Computed values

orthorhombic C2 Cu1 P3 [Cmcm]
functional: r2SCAN+D3(BJ)
lowest optical phonon at the zone centre (negative if imaginary): -27.37 cm⁻¹

tetragonal Al2 Co2 Ti1 [I4/mmm], at p = 2 GPa
functional: r2SCAN
remark: doubtful
lowest optical phonon at the zone centre (negative if imaginary): -181.7 cm⁻¹

hexagonal Pt1 Rh1 Ti2 Zn2 [P-6m2]
functional: PBEsol
lowest optical phonon at the zone centre (negative if imaginary): -41.97 cm⁻¹

rhombohedral Al1 H6 Ti1 [R-3]
functional: PET-OMat-S (machine-learned potential)
remark: doubtful: it relaxed to a cell whose proportions differ from the given one's by over 8%
lowest optical phonon at the zone centre (negative if imaginary): -175.3 cm⁻¹

orthorhombic Cr5 Pb1 [Cmmm], in the V5Pb lattice
functional: MACE-MPA-0 (machine-learned potential)
lowest optical phonon at the zone centre (negative if imaginary): 51.49 cm⁻¹

CdSiAsP [I212121]
functional: PBEsol
lowest optical phonon at the zone centre (negative if imaginary): 52.51 cm⁻¹

tetragonal Ag1 B2 Li1 S4 [I-4]
functional: MACE-MPA-0 (machine-learned potential)
lowest optical phonon at the zone centre (negative if imaginary): 83.07 cm⁻¹

orthorhombic B2 N1 P1 [Pmn2_1], at p = 3 GPa
functional: r2SCAN
lowest optical phonon at the zone centre (negative if imaginary): 236.4 cm⁻¹
mean lattice thermal conductivity at 300 K: 69.26 W/(m K)
mean lattice thermal conductivity at 300 K with a single isotope of each element: 73.54 W/(m K)

Ga2TeSe [P-6m2], +1.2% uniaxial strain along [11-20]
functional: PET-OMAD-S+D3(BJ) (machine-learned potential)
lowest optical phonon at the zone centre (negative if imaginary): 25.67 cm⁻¹

monoclinic Hf1 Nb1 Se8 Zr2 [C2/m], under biaxial strain of -1% in the (100) plane
functional: r2SCAN+rVV10
lowest optical phonon at the zone centre (negative if imaginary): 65.52 cm⁻¹

rhombohedral Li7 O6 Ta1 [R3], uniaxial [0001] strain of +1.2%
functional: PBEsol
lowest optical phonon at the zone centre (negative if imaginary): 182.8 cm⁻¹
mean electronic relative permittivity: 3.481
long-wavelength refractive index (mean over directions): 1.866
birefringence (extraordinary less ordinary index): 0.054

tetragonal Ag1 Al5 Ti1 [P4/mmm]
functional: SevenNet-0 (machine-learned potential)
lowest optical phonon at the zone centre (negative if imaginary): 77.53 cm⁻¹